{"compound": "Ti5Nb3B8C4", "space_group": "R-3m", "method": "r2SCAN meta-GGA", "formation energy from the elements [eV per atom]": -1.0}
{"compound": "scandium chromite", "space_group": "Pnma", "method": "r2SCAN meta-GGA", "formation energy from the elements [eV per atom]": -3.1}
{"compound": "CaCdSe2", "space_group": "R-3m", "method": "r2SCAN+rVV10", "formation energy from the elements [eV per atom]": -1.5}
{"compound": "wurtzite aluminum phosphide", "method": "HSE06 hybrid DFT", "formation energy from the elements [eV per atom]": -0.7, "measured": "AlP (F-43m): formation enthalpy -164.5 kJ/mol, or -0.8525 eV/atom (298 K, relative to white phosphorus)"}